Calculated properties

Compound	Case	Method	Remark	Lattice thermal conductivity κL at 200 K [W/(m K)]	Lattice thermal conductivity κL at 400 K [W/(m K)]	Lattice thermal conductivity κL at 600 K [W/(m K)]
zinc-blende CSi	Bi-on-C substitution, q = +1, defect density 1×10²⁰ cm⁻³, without phonon-carrier scattering	PBEsol (partly with r²SCAN force constants) + T-matrix and Boltzmann transport	the same calculation in r2SCAN missed its lab check on dopants that give free carriers; the defect's scattering is probably a little low	165	121	94.5